Computed values

At the optB86b-vdW level, rhombohedral La3 S8 Y5 (R-3m, No. 166) shows an electronic density of states near the Fermi level (within about 0.4 eV) of 0.512 states/eV per atom.

At the DFT (r2SCAN) level, cubic B1 Ni2 (Fm-3m, No. 225) shows an electronic density of states near the Fermi level (within about 0.4 eV) of 0.393 states/eV per atom.